Simulation summary

crystal	symmetry	system	theory	formation energy [eV per atom]	experimental value
Be₁₂BaB	No. 226	-	r2SCAN	0.1	-
Ta₄TiAlLa₄TlO₂₀	No. 4	-	r2SCAN	-3.3	-
Sn₂V₂Ti₇C₈	No. 164	-	r2SCAN	-0.8	-
Cu₂₁Mn₃Si₃O₃₂P₅	No. 1	-	r2SCAN	-1.4	-
Hf₂CaN₃	No. 164	-	r2SCAN	-1.9	-
Cr5Si3	I4/mcm	no spin	r2SCAN	-0.1	Cr5Si3 (I4/mcm): formation enthalpy -280 kJ/mol (298 K)
RuNaSi	No. 129	-	r2SCAN	-0.3	-
In₂SrAs₂	No. 194	-	r2SCAN	-0.8	-
CuB₃O₅	No. 19	-	HSE06	-2.1	-
ordered Mg₀.₅Hg₀.₅As₂	No. 22	-	r2SCAN	-0.2	-
Ni₅Ca	No. 63	-	r2SCAN	0.0	-
Sn₂CdBeP₄	No. 82	-	HSE06	-0.2	-
NaSnN	R3m	-	r²SCAN+rVV10	-0.2	-
GeSiS₃	No. 7	-	r²SCAN+rVV10	-0.5	-
Co21Cu6Al23Si4	P-43m	-	r2SCAN	-0.4	-
ZnNi₂Mg₅Sb₂Te₄	No. 160	-	r2SCAN	-0.7	-
La2SnO	P3121	-	r2SCAN	-2.0	-
CdK₂Te	No. 225	-	r²SCAN+rVV10	-0.7	-
Sn₂Ti	No. 70	-	r2SCAN	-0.2	-
W₂YTlO₈	No. 82	-	r2SCAN	-2.5	-
Ti₉K₄Sb₆Te₆	No. 166	-	r²SCAN+rVV10	-0.8	-
Hg3Ti6N4	R-3m	-	PBEsol	-1.3	-
Cr₄MoC₄N	No. 150	-	r2SCAN	-0.1	-
TaSeS	C2	-	r²SCAN+rVV10	-1.1	-
Sr₂NaAsO₄	No. 31	-	HSE06	-2.2	-
Zn₂Ca₅Sr₂As₂Se₆	No. 164	-	r²SCAN+rVV10	-1.9	-
Zn₂Mg₅O₇	No. 166	-	HSE06	-2.4	-
Rh2SiSb	P21/m	-	PBEsol	-0.7	-
FeGa7N8	P3m1	-	r2SCAN	-0.5	-
Sc₈C₃O₅	No. 213	-	r2SCAN	-2.5	-
GaAl3N4	Cmcm	-	HSE06	-1.2	-
In₂LiRbF₆	No. 160	-	r²SCAN+rVV10	-2.8	-